interstitial H in amorphous In-Ga-Zn-O with an In:Ga:Zn atomic ratio of 1:2:1, charge 0, with H bonded to Zn at 1.69 Å, and 2.30 Å from the nearest O | r2SCAN meta-GGA (remark: a learned potential made the glass) | Bader charge of H: -0.10 e
IrO2 (iridium oxide) (P42/mnm, No. 136), hydrogen interstitial migration, at the highest saddle for diffusion in three dimensions, H next to 1 O | r2SCAN meta-GGA | Bader charge of H: 0.56 e | Bader volume of H: 1.4 Å³
interstitial H in amorphous Ga-Zn oxide (Ga:Zn = 1:5), charge 0, with H bonded to Zn at 1.68 Å, Zn at 1.83 Å, and 2.45 Å from the nearest O | r2SCAN meta-GGA (remark: a learned potential made the glass) | Bader charge of H: -0.27 e
ZnO (zinc oxide) (P63mc, No. 186), H_i at the I2 fault lying in the (0001) plane, charge +1 | r2SCAN meta-GGA | Bader charge of H (on the lowest site in the fault): 0.52 e | distance from H to its nearest atom (on the lowest site in the fault): 0.965 Å | Bader charge of H (far from the fault): 0.52 e | distance from H to its nearest atom (far from the fault): 0.964 Å
Si (Fd-3m), cleavage through a sheet of interstitial H in the (111) plane, 15.61 H per nm² or 2 per primitive cell of the plane, neutral cell, cut between atomic planes 2.36 Å apart, with H in the crystal before cleaving | r2SCAN meta-GGA (remark: the guests by themselves already part the crystal) | Bader charge of H: -0.63 e | shortest H-Si distance: 1.494 Å | expansion normal to the sheet: 3.25 Å
NbAl3 (niobium trialuminide) (I4/mmm, No. 139), hydrogen interstitial migration, at the highest saddle for diffusion within the (001) plane, H next to 2 Al and 1 Nb | r2SCAN meta-GGA | Bader charge of H: -0.99 e | Bader volume of H: 6.5 Å³
hydrogen interstitial in a-InGaZnO4, charge 0, with H bonded to Zn at 1.61 Å, In at 1.98 Å, and 2.42 Å from the nearest O | r2SCAN meta-GGA (remark: a learned potential made the glass) | Bader charge of H: -0.27 e
an O vacancy holding one H in amorphous In-Ga-Zn oxide (In:Ga:Zn = 1:1:2), charge 0, with H bonded to Ga at 1.69 Å, Zn at 1.85 Å, Zn at 1.92 Å, and 2.55 Å from the nearest O | r2SCAN meta-GGA (remark: a learned potential made the glass) | Bader charge of H: -0.48 e
VSi2 (vanadium disilicide) (P6222, No. 180), H_i, another low site, H next to 2 V and 2 Si, 1.62 Å from the nearest ideal Si site | r2SCAN meta-GGA | Bader charge of H: -0.71 e | Bader volume of H: 3.9 Å³
GaN (F-43m), interstitial H at the intrinsic stacking fault on (111), charge +1 | r2SCAN meta-GGA | Bader charge of H (on the lowest site in the fault): 0.23 e | distance from H to its nearest atom (on the lowest site in the fault): 1.009 Å | Bader charge of H (far from the fault): 0.39 e | distance from H to its nearest atom (far from the fault): 1.033 Å
interstitial H in amorphous In-Ga-Zn-O with an In:Ga:Zn atomic ratio of 3:1:2, charge 0, with H bonded to Zn at 1.84 Å, In at 2.31 Å, and 2.17 Å from the nearest O | r2SCAN meta-GGA (remark: a learned potential made the glass) | Bader charge of H: -0.12 e
GaP (gallium phosphide) (F-43m, No. 216), hydrogen interstitial at a coherent twin boundary (CTB) lying on (111), a rotation twin, charge +1 | r²SCAN (VASP) | Bader charge of H (on the lowest site in the fault): -0.5 e | shortest H-P distance (on the lowest site in the fault): 1.421 Å | Bader charge of H (far from the fault): -0.5 e | shortest H-P distance (far from the fault): 1.419 Å